HSE06 on r2SCAN+rVV10 geometries run on antipolar orthorhombic (Pbca) Hf0.5Zr0.5O2 with Sr on 3.12% of the cation sites and compensating vacancies on 1.56% of the O sites, clamped to the polar phase's (001) plane at +1% biaxial strain, in its own lowest orientation, one quasi-random Zr16Hf15SrO63 cell (remark: not checked against measurements) finished: calculated electronic band gap (counting any defect levels) = 5.6 eV